[r2SCAN] Al₂CuAuO₄ [No. 187], at 4 GPa (remark: without LO-TO splitting): highest zone-center phonon frequency = 847 cm-1
[r2SCAN+D4+SOC] BaSrAu2P2 [P-3m1]: formation energy = -1.04 eV/atom
[r2SCAN] Al₃Ga₃N₄As₂ [No. 156]: density = 4.779 g/cm³, mean distance to the nearest neighbour = 1.990 Å, lattice constant a = 3.404 Å, lattice constant c = 17.17 Å, mean distance from the N site to its 4 nearest neighbours = 2.011 Å
[r2SCAN] InAuNiPd [No. 47], -3% biaxial strain in the (001) plane (remark: without LO-TO splitting): highest zone-center phonon frequency = 218 cm-1
[PBEsol] rock-salt hafnium carbide, +0.5% uniaxial strain along [110]: lowest optical phonon at the zone centre (negative if imaginary) = 445.3 cm⁻¹, electron-phonon coupling constant λ = 0.183, electrons' mean free path at 300 K = 22.73 nm
[EAM (force field)] Pt₃CoFe₂ [No. 10]: lowest optical phonon at the zone centre (negative if imaginary) = 59.36 cm⁻¹
[PBEsol] KHCl₂ [No. 166]: volume = 30.3 Å³/atom
[HSE06] 15R-ZnS [R3m]: computed band gap = 3.45 eV; vs expt.: ZnS (sphalerite, F-43m): band gap = 3.6 eV (at Γ)
[MACE-MPA-0 (machine-learned potential)] Sn₂CaSr₃O₈ [No. 6]: formation energy = -2.55 eV/atom
[PBEsol] ZrGe2N4 [R3m]: volume = 11.3 Å³/atom
[r2SCAN+D3(BJ)] TiSe2Br2 [C2/m]: volume = 25.4 Å³/atom
[LDA] Cd₄SnS₂Te₃ [No. 160] (remark: doubtful: the gap is so narrow that the bands may be inverted): mean electron effective mass = 0.11 m_e
[HSE06] GaRu₃NbTi [No. 38]: volume = 14.4 Å³/atom
[r2SCAN0] Sn₂PbMgTe₄ [No. 10]: volume = 31.2 Å³/atom
[rVV10] SnSb2S2Te2 [R3m], +0.8% uniaxial strain along [1-100]: volume = 29.6 Å³/atom
[r2SCAN] K2BaMo2O8 [R-3m], -2% uniaxial strain along [1-100]: energy relative to the unstrained cell = 0.874 meV/atom, uniaxial stress, positive in tension = -0.817 GPa